DFT results

Formula & Symmetry & System & Method & True tensile stress σ at ε = 12.5% [GPa] & True tensile stress σ at ε = 15% [GPa] \\
\hline
Ru & P63/mmc & ordered alloy with Ge on 1 of 16 Ru sites, neutral Ru15Ge cell of symmetry P-6m2, in tension along [0001], other stresses relaxed & PBEsol & 35.3 & 34.3 \\